compound & space group & case & method & remark & result \\
\hline
SnGeSi & P-3m1 & neutral Sn-on-Si antisite, 24-atom cell, from the pure elements & DFT (r2SCAN) & - & formation energy E_f 0.0 eV \\
In2HfCl2Br4 (001) & C2/m, No. 12 & 11.9 Å thick film & HISS & - & computed E_gap 4.1 eV \\
ScTiPd2 & P4/mmm & neutral Sc-on-Pd antisite, 32-atom cell & DFT (r2SCAN) & - & electronic DOS in a window of about ±0.4 eV centered on the Fermi energy 1.087 states/eV per atom \\
Nb4AgSnC2 & P-6m2 & neutral Sn interstitial, 32-atom cell, from the pure elements & MACE-MPA-0 (machine-learned potential) & - & formation energy E_f 0.5 eV \\
cubic calcium metasilicate perovskite & - & antimony incorporated on the calcium sublattice, site fraction 1/8 & DFT (r2SCAN) & - & cell parameter a 3.591 Å; volumetric strain based on volume per atom 1.664 % \\
Cu4Al3GaTe8 & C2, No. 5 & - & DFT (r2SCAN) & - & mean atomic volume 27 A^3/atom \\
Hf6GaSb2 & P-62m & - & MACE-MPA-0 (machine-learned potential) & - & bulk modulus K 122 GPa \\
CoPt (101) & I4_1/amd, No. 141 & 10.0 Å thick film & DFT (r2SCAN) & doubtful: it includes the strain energy of another functional's geometry & γ_surf 2.4 J/m² \\
TiSn2S6 & R-3, No. 148 & - & DFT (LDA) & doubtful: it relaxed to a cell whose proportions differ from the given one's by over 8% & electronic DOS in a window of about ±0.2 eV centered on the Fermi energy 0.242 states/eV per atom \\
CsCl-type TiRu & - & - & r2SCAN+SOC & - & electronic DOS in a window of about ±0.4 eV centered on the Fermi energy 0.248 states/eV per atom \\
FeCo3Ge & Cmcm & (110) surface, 7.6 Å film & hybrid DFT (HSE06) & - & magnetization M 1.7 μ_B/atom \\
Pt3Cu & Cmmm & neutral Pt-on-Cu antisite, 32-atom cell & hybrid DFT (HSE06) & - & electronic DOS in a window of about ±0.4 eV centered on the Fermi energy 0.691 states/eV per atom \\
Pd12In3Sn & P4/mmm, No. 123 & germanium incorporated on the indium sublattice (site 1 of 2), site fraction 1/6 & r2SCAN+D3(BJ)-ATM & - & electronic DOS in a window of about ±0.4 eV centered on the Fermi energy 0.632 states/eV per atom \\
VPt4Pd2 & C2/m & (001) surface, 12.2 Å film & DFT (r2SCAN) & - & work function 5.2 eV \\
Cd7ZnSe8 & Cm, No. 8 & neutral selenium vacancy (site 2 of 8), 32-atom cell, chemical potentials of the pure elements & DFT (r2SCAN) & - & formation energy E_f 3.0 eV \\
HfPdAs & P-62m, No. 189 & - & MS-B86bl & - & electronic DOS in a window of about ±0.2 eV centered on the Fermi energy 0.564 states/eV per atom \\